[PBEsol] Cd₅HgSSe₅ in R3: bulk modulus = 53 GPa
[GFN1-xTB (tight binding)] Ge₅C₃ in Cm: bulk modulus = 98 GPa
[PET-MAD-S 1.6 (machine-learned potential)] MgPb₂SSe₂ in Cmc2₁: bulk modulus = 28 GPa
[r2SCAN] Ca₂SiSe₅ in Cm: bulk modulus = 34 GPa
[PBEsol] HfSnO₄ in Pmmm: bulk modulus = 209 GPa
[MACE-MPA-0 (machine-learned potential)] AuInS₂ in P4₂/m: bulk modulus = 9 GPa
[PBEsol] Mg2SrS3 in P-3m1: bulk modulus = 68 GPa
[PET-OMat-S (machine-learned potential)] Zr₂VGaN in Cmc2₁: bulk modulus = 143 GPa